First-principles data

Calculations on CuTiTeO$_6$ (space group C2/c, No. 15) with r2SCAN meta-GGA yield a bulk over shear modulus of 1.89, a longitudinal sound speed of 5.31 km/s, a transverse sound speed of 2.96 km/s, a mean sound speed of 3.29 km/s, a Debye temperature of 437 K and a minimum lattice thermal conductivity of 1.2 W/(m K).
Calculations on 1T-NbS$_2$ with r²SCAN+rVV10 yield an interband ε2 (3 eV) of 3.0 and an interband ε2 (5 eV) of 11.
With r²SCAN+rVV10, we obtain for Hg$_2$GaCl (space group P2$_1$/m, No. 11) a reflectance (450 nm) of 56 %, a reflectance (550 nm) of 48 %, a reflectance (633 nm) of 43 % and a reflectance (650 nm) of 42 %.
Calculations on La$_3$MnBi$_5$ (space group P6$_3$/mcm, No. 193) with r²SCAN+rVV10 yield a bulk modulus of 56 GPa.
With r²SCAN+U, we obtain for Na$_2$CuPt$_2$O$_6$ (space group C2/m, No. 12) a field gradient Vzz (Na) of -0.66 ×10²¹ V/m², a field gradient's asymmetry (Na) of 0.27, a quadrupole coupling size (Na) of 1.67 MHz, a highest NQR line (Na) of 0.843 MHz, a field gradient Vzz (Cu) of 21.6 ×10²¹ V/m² and a field gradient's asymmetry (Cu) of 0.16.
With r2SCAN meta-GGA, we obtain for ScPt2Ga (space group Cmcm) a formation energy of -1.10 eV/atom.
With r2SCAN meta-GGA, we obtain for MgRhCu (space group Imma) a states at the Fermi level of 0.69 per eV per atom.
Calculations on RbNa$_3$Ag$_2$Sb$_2$ (space group Pm, No. 6) with r²SCAN+rVV10 yield a hole mass (along b) of 0.28 m_e, a hole mass (at 12° from the normal to the ab plane) of 1.5 m_e and a hole mass (at 12° from a) of 2.5 m_e.
With r²SCAN+rVV10, we obtain for Tl2Y2PaSe6 (space group C2/m) an energy above hull of 24 meV/atom, a cohesive energy of 4.91 eV/atom, a density of 6.25 g/cm³ and a formation energy with spin-orbit coupling of -1.562 eV/atom.
Calculations on Pt$_7$In$_3$ (space group C2/m, No. 12) with r2SCAN meta-GGA yield a states at Fermi level with spin-orbit coupling of 0.49 per eV per atom.
Calculations on LuCoIr2B2 (space group Cmmm) with r2SCAN meta-GGA yield a resistivity times mean free path along worst axis of 38.1 ×10⁻¹⁶ Ω m².
Calculations on alpha-LiNbWO$_6$ with r²SCAN shifted to the HSE06 gap yield a refractive index at long wavelengths of 2.24, an electronic permittivity of 5.00, a refractive index at 589 nm of 2.32, a birefringence at long wavelengths of 0.056, a birefringence at 589 nm of 0.069 and a Abbe number of 21.
With r2SCAN meta-GGA, we obtain for Ca$_2$AlVO$_6$ (space group C2/m, No. 12) an electron effective mass of 1.60 m_e.
With r2SCAN meta-GGA, we obtain for Hf4CuZn (space group P4/mmm) a mean Bader charge (Cu) of -1.26 e and a mean Bader charge (Zn) of -1.14 e.
Calculations on CoGaSn$_2$Te (space group P4/mmm, No. 123) with r2SCAN meta-GGA yield a formation energy of -0.04 eV/atom.
Calculations on MoPt$_{12}$Al$_3$ (space group P4/mmm, No. 123) with r2SCAN meta-GGA yield a mean Bader basin volume (Mo) of 12.0 Å³, a mean Bader basin volume (Pt) of 17.5 Å³ and a mean Bader basin volume (Al) of 5.4 Å³.
With r2SCAN meta-GGA, we obtain for ordered Mg$_{0.5}$Zn$_{0.5}$Al$_2$ (space group Pmmm, No. 47) a wavelength (dip in reflectance) of 740 nm and a reflectance (dip in reflectance) of 83 %.
With r2SCAN meta-GGA, we obtain for Ca$_2$Pd$_5$Cu$_2$Ge (space group P4/mbm, No. 127) an interband ε2 (3 eV) of 12 and an interband ε2 (5 eV) of 5.3.
Calculations on MoCrB3 (space group Cmcm) with r2SCAN meta-GGA yield a states at the Fermi level per eV per atom of its element (Mo 4d) of 0.65, a states at the Fermi level per eV per atom of its element (Cr 3d) of 0.77 and a states at the Fermi level per eV per atom of its element (B 2p) of 0.079.
Calculations on FeV$_4$S$_8$ (space group P6$_3$/mmc, No. 194) with r2SCAN meta-GGA yield a density of 3.97 g/cm³.
With r2SCAN meta-GGA, we obtain for NbV3Mo4 (space group P4/mmm) an interband ε2 (3 eV) of 22 and an interband ε2 (5 eV) of 16.
With r2SCAN meta-GGA, we obtain for Pt$_3$Ga$_2$Bi (space group Cmcm, No. 63) a volume of 18.7 Å³/atom.
Calculations on K$_2$CrCl$_5$·H$_2$O (space group Pnma, No. 62) with r²SCAN+U yield a largest spin moment within a sphere of 2.50 μB and a best other order less best altermagnet of -0.6 meV per magnetic atom.
With r²SCAN+rVV10, we obtain for CsHg5Cl11 (space group C2/m) an energy above hull of 0.0 meV/atom, a cohesive energy of 2.16 eV/atom, a density of 5.38 g/cm³ and a formation energy with spin-orbit coupling of -1.042 eV/atom.